{"formula": "Hf2SiGeO8", "sg": "I-4m2, tetragonal", "xc": "HSE", "formation energy per atom [eV/atom]": -3.07}
{"formula": "TiNb5W2Al4", "sg": "I4mm, tetragonal", "xc": "GGA-PBEsol", "formation energy per atom [eV/atom]": -0.15}
{"formula": "SnHgS2", "sg": "P-3m1, trigonal", "xc": "revTPSS", "remark": "doubtful: it includes the strain energy of another functional's geometry", "formation energy per atom [eV/atom]": -0.28}
{"formula": "SrSbAs", "sg": "P3m1", "xc": "GGA-PBEsol", "formation energy per atom [eV/atom]": -0.60}
{"formula": "CdZn5STe5", "sg": "Cm, monoclinic", "xc": "HSE", "formation energy per atom [eV/atom]": -0.63}
{"formula": "Mg2Cd2HgTe5", "sg": "R3m", "xc": "r²SCAN", "formation energy per atom [eV/atom]": -0.69}
{"formula": "Ni5Sn", "sg": "Cmmm, orthorhombic", "xc": "r²SCAN", "formation energy per atom [eV/atom]": -0.04}
{"formula": "HfSn4Se9Te", "sg": "P3m1", "xc": "r²SCAN", "remark": "doubtful: it includes the strain energy of another functional's geometry", "formation energy per atom [eV/atom]": -0.59}
{"formula": "Mg3PBr3", "sg": "Pm, monoclinic", "xc": "r²SCAN", "formation energy per atom [eV/atom]": -1.37}
{"formula": "CsLiCdF6", "sg": "P312, trigonal", "xc": "PET-MAD-S 1.6 (machine-learned potential)", "formation energy per atom [eV/atom]": -2.12}
{"formula": "RbAuClF2", "sg": "C2/m", "xc": "rev-vdW-DF2", "formation energy per atom [eV/atom]": -1.57}
{"formula": "Hf2GaN", "sg": "P63/mmc, hexagonal", "xc": "HSE", "remark": "doubtful: it includes the strain energy of another functional's geometry", "formation energy per atom [eV/atom]": -1.17}
{"formula": "Bi3SbO2Te4", "sg": "Cm, monoclinic", "xc": "MACE-MPA-0+D3(BJ) (machine-learned potential)", "formation energy per atom [eV/atom]": -0.53}
{"formula": "Ni2Al3In", "sg": "Pn-3m", "xc": "MS2", "remark": "doubtful: it includes the strain energy of another functional's geometry", "formation energy per atom [eV/atom]": -0.29}
{"formula": "SnSi3S8", "sg": "P-4, tetragonal", "xc": "WC", "remark": "doubtful: it includes the strain energy of another functional's geometry", "formation energy per atom [eV/atom]": -0.57}
{"formula": "Y2GeBrCl", "sg": "C2/m, monoclinic", "xc": "DFT-LDA", "remark": "doubtful: it includes the strain energy of another functional's geometry", "formation energy per atom [eV/atom]": -1.74}